Calculated properties

Formula; System; Functional; Remark; Energy cost of releasing the etch product from the surface into the gas phase [eV]
amorphous HfO2 with 6.7 F per nm²; reaction Hf(hfac)* + 3 F* → Hf vacancy + HfF3(hfac)(g) at a top Hf atom (originally bonded to 5 F and 1 O), 1.19 nm² cell; r²SCAN+rVV10; "not checked against measurements; a state may be metastable; one patch of a glass that a learned potential made; the surface is metastable, as it has a lower form"; 4.74
five-coordinate site of α-AlF3(01-12); reaction Al(acac)* + 2 F* → Al vacancy + AlF2(acac)(g) at a top Al atom (originally bonded to 5 F), 1.92 nm² slab cell; r²SCAN+rVV10; not checked against measurements; 5.73
a-Al2O3 with an areal fluorine density of 7.2×10¹⁴ cm⁻²; reaction Al(C2H5)2* + F* → Al vacancy + AlF(C2H5)2(g) at a top Al atom (originally bonded to 2 O and 2 F), 1.11 nm² slab cell; ωB97M-V//r²SCAN+rVV10; "not checked against measurements; a state may be metastable; one patch of a glass that a learned potential made; the surface is metastable, as it has a lower form"; 2.77